Compound  Space group  System  Method  Remark  Result
WSi2  I4/mmm  unsupported (110) film with a thickness of 0.23 nm, made, 1 monolayer, 300 K, transport along [1-10]  r²SCAN  not checked against measurements; magnetic here, unlike the bulk, perhaps spuriously  Sharvin conductance per unit width 4.97 G₀/nm; ballistic Landauer conductance per cross-sectional area G/A 1.70 ×10¹⁵ S/m²; ballistic conductance per unit area normalised by its bulk value 12.9; electrical conductivity normalized to the bulk value for the same constant relaxation time 16.1; majority-spin ballistic conductance fraction G_maj/(G_maj + G_min) 41 %
gas-phase reaction Al(C2H5)2(EtCp) → Al(C2H5)2(CH3) + cyclo[C(CH2)CHCHCHCH]  -  -  transition-state theory on PBE0-D3(BJ) with Lindemann falloff  the same calculation in ωB97M-V missed its lab check on main-group rates; a bond opens before this saddle, over an unknown barrier  decadic logarithm of the maximum rate coefficient in s⁻¹ at 300 °C in 100 Pa of N2 -4.5
monoclinic HfO2  P21/c  Sn on Hf's site next to a vacancy of O, in its lowest form at each charge  DD-r2SCAN  the supercell may bias an open shell's anisotropy; not checked against measurements  dE_f/dε_∥ ((001) biaxial strain, tension positive, charge state -1, EF = E_VBM) -92 meV/%; strain coefficient of the formation energy for uniaxial stress along [100], tension positive, charge state q = -1, EF = VBM -64 meV/%
ScBr3* + H* → ScBr2* + HBr* on Al3Sc(111) (Al/Sc termination)  -  -  optB88-vdW//rev-vdW-DF2  the same calculation in rev-vdW-DF2 missed its lab check; no saddle, and the path may rise further; the top lies below the separated reactants or products  peak energy of the proposed reaction pathway with respect to the separately adsorbed reactants 2.52 eV
amorphous In-Ga oxide (In:Ga = 3:1)  -  Ga atom (bonded to 4 O; 2.17 Å from the defect) at an O vacancy holding one H (charge +1; as H on metal; the missing O was bonded to 1 In and 2 Ga; nearest metals Ga at 1.8 Å, Ga at 2.2 Å, In at 2.3 Å, In at 3.2 Å and Ga at 3.2 Å)  r²SCAN  not checked against measurements; a learned potential made the glass; without the cell's charged background, about 0.2 eV higher per unit of positive charge; with the core hole its sign may differ  initial-state chemical shift of the Ga 1s binding energy from its mean in the defect-free film 0.78 eV; initial-state contribution to the Ga 1s binding energy shift, referenced to the same atom with no defect present 0.46 eV
bare TiN(100) versus amorphous Si3N4 with 4.3 NH2 and 4.3 NH per nm²  -  initial uptake of bis(cyclopentadienyl)ruthenium after the inhibitor bis(dimethylamino)dimethylsilane (100 Pa; a layer with a one-molecule gap in each cell wherever it stays), precursor at 10 Pa  transition-state theory on r2SCAN+rVV10 (no better than guessing on published processes)  this method missed its lab check on sticking probabilities; first steps on ideal surfaces, not a film's selectivity; one patch of a glass that a learned potential made; the limits are for a further step that takes 1 s or no time; the slab has a lower form; this approach missed its lab check on selectivity; uptake on TiN(100) is rough  lower bound on log₁₀(r_TiN(100)/r_Si3N4) at 350 °C 9.5; upper bound of the log10 uptake-rate ratio of TiN(100) to Si3N4 at 350 °C 13.6
rearranged form of fluorinated β-Ga2O3(010), with terminal F and bridging F, after replacing 1.5 O per nm² by 2 F each  -  surface area of 1.37 nm² per cell  rev-vdW-DF2//r2SCAN+rVV10  -  vacuum level shift relative to the unmodified surface, referenced to the electrostatic potential deep in the slab -0.24 eV
α-cristobalite SiO2 (101) with silanol number αOH = 4.9 nm⁻² (single silanols)  -  C atom (in C6H19AlN3; bonded to 3 H and N; C-N 1.48 Å; one of 2 alike) of reacted Al(NMe2)3 (turned into C6H19AlN3 (with H from the slab, on O)), surface coverage 0.61 nm⁻²  HSE06 ΔSCF on r2SCAN+rVV10 geometries  not checked against measurements; other products may be lower  C 1s core-level shift vs. C bonded to 3 H and N in gaseous tris(dimethylamido)aluminum 0.82 eV